compound	symmetry	case	theory	remark	result
Si-Ge bond breaking by OH⁻(aq) in SiGe modeled as a SiH<sub>2</sub>F-GeH<sub>3</sub> cluster	-	explicit solvation by 3 further H2O, 1 mol dm⁻³ etchant, by an associative mechanism	ωB97M-V/C-PCM//B3LYP-D4	this method missed its lab check; no saddle was found, so a constrained structure stands in for it; in ωB97M-V/SMD it lies below a neighboring minimum, so is no barrier from that side	activation free energy ΔG‡ from the isolated reactants to TS1 at 25 °C (H transfer with formation of the Si-O bond) 38.3 kJ mol⁻¹
initially unpassivated, dimerized silicon (100) in the buckled p(2×2) structure, after taking up 6.8 HBr per nm² by adsorption	-	removal of one surface atom as SiHBr2(g), periodic surface cell, 1.18 nm² in area	HSE06//r²SCAN+rVV10	not checked against measurements; a rebuilt layer, which a real surface needn't reach; an upper bound	minimum removal energy over the sites sampled, any ligands coming from the surface 2.40 eV
OSiO adsorbate on Al-terminated γ-TiAl (110)	-	-	optB88-vdW//rev-vdW-DF2	the same calculation in rev-vdW-DF2 missed its lab check	E<sub>form</sub> (ref. H<sub>2</sub>O(g), SiH<sub>4</sub>(g), H<sub>2</sub>(g)) -3.60 eV
single Re atom on free-standing ML 1H-MoS<sub>2</sub> with a pair of nearest-neighbour vacant S columns	-	-	RPBE on r²SCAN+rVV10 geometries	not checked against measurements; a trap on the path costs more to leave; leaving the opening costs more	permeation barrier across the sheet, referenced to the landing site 1.75 eV
a single Au adatom on bare tetragonal W2N(001), of the β-Mo2N type	-	-	r²SCAN+rVV10	this method missed its lab check on barriers; the slab's magnetism may be an artefact; the surface is metastable, as it has a lower form	surface migration energy by the hopping mechanism, easiest direction 0.842 eV; ΔE<sub>hop</sub>, second easiest direction 0.849 eV
fluorine ad-atom on a single freestanding sheet of 2H-phase MoSe<sub>2</sub>	-	-	HSE06	not checked against measurements	formation enthalpy of the neutral defect with respect to F<sub>2</sub>(g) -0.47 eV
Te1 Zn1	F-43m, cubic	coherent twin boundary on (111), rotational twin, 2% biaxial compressive strain in-plane, periodic images 36 Å apart	r2SCAN	not checked against measurements; a shift away from the gap comes only from the repetition	theoretical narrowing of the energy gap E<sub>g</sub> 0.000 eV; valence band maximum relative to that of the perfect crystal 0.005 eV; conduction band minimum relative to that of the pristine bulk 0.005 eV
a-In–Ga–Zn–O with cation ratio In:Ga:Zn = 3:1:2	-	Ga atom (bonded to 4 O at 1.82 to 1.91 Å), quenched structure 1, no defects	r2SCAN	such values missed their lab check; a learned potential made the glass	⁷¹Ga quadrupolar coupling constant C_Q 12.6 MHz; asymmetry parameter of the nuclear quadrupole interaction 0.67
4H-SiC	-	selenium substituting for carbon, C_h site, net magnetic moment 1 μB when the charge is +1 and 0 μB when it is 0	DD-r²SCAN	-	total mass-weighted distortion ΔQ (+1/0) 1.11 amu^½ Å; largest single-atom relaxation between charge states +1 and 0 0.15 angstrom
gaseous RuF3(NH2)	-	name: amidotrifluororuthenium	B2GP-PLYP-D3(BJ)//ωB97X-D3(BJ)	not checked against measurements; a ground state's spin is unsure	first vertical ionization energy 10.40 eV; IE_ad 9.33 eV; vertical electron affinity 3.37 eV; AEA 3.54 eV
In1 Ir1 Li2	F-43m, cubic	at the r2SCAN equilibrium geometry	HSE06	-	resistivity–mean free path product, constant-λ approximation 11.3 ×10⁻¹⁶ Ω m²
the reaction cyclo[C(CH2CH3)(SiCl2)CHCHCHCH]* → (EtCp)* + SiCl2* on Si-terminated IrSi(011) (axes b < a < c)	-	-	r²SCAN+rVV10//rev-vdW-DF2	the same calculation in rev-vdW-DF2 missed its lab check	intrinsic activation energy of the surface step, from the adsorbed reactant 1.10 eV
the gas-phase ion-pair formation e⁻ + Ge(OH)(Me-amd) → Ge(OH)⁺ + Me-amd⁻ + e⁻	-	Me-amd: N,N'-dimethylacetamidinato	ωB97M-V//ωB97X-D3(BJ)	not checked against measurements	0 K thermochemical threshold energy 8.72 eV
low quartz (SiO<sub>2</sub>)	-	nitrogen substituting for oxygen next to magnesium substituting for silicon, charge 0, spin 1/2, about C1 symmetry, nucleus: Mg with 3 O at 1.84 to 2.30 Å and 1 N at 2.10 Å, part of the defect, 2.1 Å from the atom with the most spin	DD-PBE0 on HSE06 geometries	the isotropic part lacks core polarization	²⁵Mg isotropic hyperfine coupling constant 2.74 MHz; ²⁵Mg axial hyperfine parameter b (A∥ = a + 2b) -0.34 MHz
the reaction Ru(cyclo[C(CH(CH3)2)CHCHC(CH2)CHCH])(tmm)* → Ru(tmm)* + cyclo[C(CH(CH3)2)CHCHC(CH2)CHCH]* on Ru(0001)	-	tmm: trimethylenemethane	RPBE//rev-vdW-DF2	this method puts whole depositions too far uphill	reaction energy with each species adsorbed separately -0.34 eV
gas-phase dissociative ionization e⁻ + BuPO3H2 → CH3CH2CH2CH2PO2OH⁺ (rearranged) + H + 2 e⁻	-	parent molecule: butylphosphonic acid	CCSD(T)//ωB97X-D3(BJ)	not checked against measurements	0 K thermochemical threshold energy 12.26 eV
Y–O bond cleavage in Y(OH)<sub>2</sub>(H<sub>2</sub>O)-OY(OH)<sub>2</sub>(H<sub>2</sub>O) (a cluster model of Y<sub>2</sub>O<sub>3</sub>) by H<sub>2</sub>O<sub>2</sub> in aqueous solution with the reagent's O–O bond left intact	-	3 extra explicit H2O, [etchant] = 1 M, incoming ligand coordinates to the metal first	ωB97M-V/SMD//B3LYP-D4	this method missed its lab check; includes the metal's uptake of water; the metal may hold too few waters; forms with a further bridge, which can be much lower, were left out	Gibbs free energy of association of the separated reactants into the reactant complex at 25 °C -51.6 kJ mol⁻¹; G<sub>rel</sub> of the 1st TS (forming Y–O bond, 25 °C, zero at separated reactants) -40.5 kJ mol⁻¹; relative free energy ΔG of IM1 at 25 °C (bond still intact, new ligand other than water at the metal centre, separated reactants taken as zero) -40.5 kJ mol⁻¹; free energy at 25 °C of the second activated complex (2 hydrogen transfers) relative to the sum of the individual reactant free energies -26.5 kJ mol⁻¹; ΔG(IM2) relative to isolated reactants (bond unbroken, new metal-bound group other than H₂O, T = 25 °C) -75.2 kJ mol⁻¹; relative Gibbs energy of TS3 (Y-O scission, 25 °C, separated reactants = 0) -23.5 kJ mol⁻¹
antipolar o-HfO<sub>2</sub> (001) film (Pbca, freestanding, 5 cation layers thick)	-	indexed with a = 10.0 Å, b = 5.2 Å, c = 5.0 Å, no adsorbates	r²SCAN+rVV10	not checked against measurements	γ<sub>surf</sub> (mean of both faces) 2.2 J m⁻²; E<sub>rel</sub> (reference: bulk monoclinic P21/c) 742.4 meV per cation; polymorph energy of the bulk from which the slab was cut, measured from the monoclinic (P21/c) bulk 24.0 meV per cation; absolute difference in E<sub>vac</sub> between the top and bottom surfaces 0.00 eV
aqueous reaction H3PO4 + Zn(OH)(OZn(OH)(H2O)2)(H2O)2 → Zn(OH)(OP(O)(OH)2)(H2O)2 + Zn(OH)2(H2O)2	-	in pure water, 1 M undissociated molecules, continuum solvation only	DLPNO-CCSD(T)/CBS//B3LYP-D4 plus ωB97M-V/SMD solvation	checked against only a few measurements	reaction Gibbs energy Δ<sub>r</sub>G at 25 °C -26.8 kJ mol⁻¹
W(110) with 3.5 F/nm² on the terrace	-	etch step *WF4 + *F → WF5(g) (the W is an adatom, and takes F from the terrace), periodic surface cell, 1.13 nm² in area	RPBE//r²SCAN+rVV10	not checked against measurements; the open-shell product is less sure; the reference surface isn't in its lowest form; the surface rearranged as it relaxed	overall barrier height with desorption, max(E<sub>j</sub> − E<sub>i</sub>) for state j after state i 3.05 eV
gas-phase reaction AlMe3(py) → AlMe3 + pyridine	-	py: pyridine	a collision-limit estimate on PBE0-D3(BJ)	not checked against measurements	log10 of the upper-bound first-order rate constant (s⁻¹) in the high-pressure limit at 200 °C 6.4; log10 of the upper-bound first-order rate constant (s⁻¹) in the high-pressure limit at 300 °C 8.5; log10 of the upper-bound first-order rate constant (s⁻¹) in the high-pressure limit at 400 °C 9.9
bare C54-TiSi<sub>2</sub>(001) vs. a-HfO<sub>2</sub> (6.7 OH/nm²)	-	initial uptake of tetrakis(dimethylamido)hafnium after the inhibitor butylphosphonic acid (100 Pa; a full layer wherever it stays), precursor pressure at the surface 10 Pa	transition-state theory on rev-vdW-DF2//r²SCAN+rVV10 (no better than guessing on published processes)	this method missed its lab check on sticking probabilities; first steps on ideal surfaces, not a film's selectivity; one patch of a glass that a learned potential made; the slab has a lower form; this approach missed its lab check on selectivity; uptake on HfO2 is rough; uptake on TiSi2(001) is rough	log10 of the uptake rate on TiSi<sub>2</sub>(001) over that on HfO<sub>2</sub> at 150 °C 2.4; log10 of the uptake rate on TiSi<sub>2</sub>(001) over that on HfO<sub>2</sub> at 250 °C 2.1
Al2 Cu1	I4/mcm, tetragonal	free-standing 0.57 nm thick (110) film, atomic layers: 5, termination: Al on both faces, as-cut spacing to next Al layer: 1.35 Å, temperature: 300 K, transport direction: [1-1-1]	PBEsol on rescaled r²SCAN geometries	not checked against measurements	ballistic Landauer conductance per unit width at μ − E<sub>F</sub> = -0.2 eV 6.95 G₀/nm; ballistic Landauer conductance per unit width at μ − E<sub>F</sub> = -0.1 eV 7.31 G₀/nm; ballistic Landauer conductance per unit width at μ − E<sub>F</sub> = +0.1 eV 7.55 G₀/nm; ballistic Landauer conductance per unit width at μ − E<sub>F</sub> = +0.2 eV 6.96 G₀/nm
C1 Pb1 Ti2	P6<sub>3</sub>/mmc, hexagonal	at the r2SCAN equilibrium geometry	HSE06 + Boltzmann transport with a constant mean free path	the same calculation in r2SCAN missed its lab check; so anisotropic that a polycrystal's value can lie far from the mean	apparent carrier density 1/(e·abs(⟨R<sub>H</sub>⟩)) at 295 K 2.67 ×10²² cm⁻³; Hall mobility at 295 K divided by the mean free path in nm 1.85 cm²/(V s)
monoclinic ZrO<sub>2</sub>	-	rhodium substituting for zirconium, spin-polarized, total moment 1 μB at charge state -4 and 0 μB at charge state -5, not the lowest-energy structure but a metastable one at charge state -4	r2SCAN	one charge is never the lowest (negative U); it has rearranged away from the named sites; this method missed its lab check	(4−/5−) charge transition level above the VBM 3.68 eV; (4−/5−) charge transition level below the CBM 0.47 eV
gaseous MnBr	-	name: manganese monobromide	ωB97M-V//ωB97X-D3(BJ)	-	spin multiplicity of the ground state 7
bare TiN(100) surface	-	tetrakis(dimethylamido)hafnium adsorbed on a full inhibitor layer of ethanol (bound by EtOH → C2H5O* + ½ H2; 6.7 per nm²), 1.78 nm² supercell, gas pressure 10 Pa	transition-state theory on rev-vdW-DF2//r²SCAN+rVV10	not checked against measurements; with estimated vibrations	lg θ<sub>eq</sub> for molecular adsorption at 250 °C, with no reactions considered -11.3
a-In–Ga–Zn–O with cation ratio In:Ga:Zn = 1:3:2	-	O atom (bonded to 2 Ga and 1 Zn; 3.61 Å from the defect) at interstitial H (charge -1; as H on metal; nearest metals Ga at 1.5 Å, Zn at 2.6 Å, Ga at 3.0 Å, Ga at 3.0 Å and Ga at 3.1 Å)	r2SCAN	such values missed their lab check; a learned potential made the glass; usually not the lowest form at this charge	¹⁷O quadrupole coupling constant (C_Q) 4.87 MHz; asymmetry parameter of the nuclear quadrupole interaction 0.48
a 3-atom Co cluster on Mo(110)	-	lowest form found, unreacted with the surface	RPBE	the same calculation in r2SCAN+rVV10 missed its lab check; its magnetic state differs between methods	energy gain per atom on clustering of isolated adatoms (positive if clustering is favorable) 0.07 eV; E<sub>detach</sub> (one atom to an isolated adatom) 0.06 eV; energy per atom relative to the bulk metal 0.33 eV; E<sub>b</sub> = (E<sub>slab</sub> + n E<sub>atom</sub> − E<sub>cluster</sub>/slab)/n 4.03 eV
Sc1 Si1(0 0 1)	Cmcm, orthorhombic	axes: 4.0 × 9.9 × 3.7 Å	rev-vdW-DF2	not checked against measurements	workfunction 3.9 eV
rutile-type TiO<sub>2</sub> with 2 substitutional Al on the Ti sublattice and 1 vacancy on the O sublattice per 16-formula-unit cell	-	lowest arrangement found, (101) film strained 50% of the way to the lattice of SnO2, space group P1, the ideal rutile cell's axes, single domain at 0 K and fixed strain	r²SCAN+rVV10 with PBEsol's Born charges and ε∞	this method missed its lab check; the rutile cell can't hold a distortion that may lower it; for one orientation of the dopants; seems to include a switch that may be irreversible; the cell is polar, so this may be a frozen ferroelectric's response; undoped rutile TiO2 comes out much too soft	cross-plane relative permittivity ε<sub>r</sub> from the D–E chord between ±1 MV/cm 211; out-of-plane induced polarization at 1 MV/cm (stiffer sense) 9.50 μC/cm2; stored energy density at an out-of-plane field of 1 MV/cm in the stiffer direction 4.37 J/cm³
amorphous Si<sub>3</sub>N<sub>4</sub> with surface densities of 4.3 NH<sub>2</sub> and 4.3 NH per nm²	-	MoO2Cl2 adsorbed on a full inhibitor layer of acetic acid (bound by AcOH + NH2* → C2H3O2* + NH3; 4.3 per nm²), 1.16 nm² of surface per supercell	r²SCAN+rVV10	one patch of a glass that a learned potential made; the slab has a lower form	d(O_ads–H_surf), shortest 2.07 angstrom; d(Mo_ads–N_surf), shortest 2.24 angstrom; precursor Mo height above the top non-hydrogen atom of the undisturbed layer -0.9 angstrom; Bader net charge of the adsorbate -0.21 e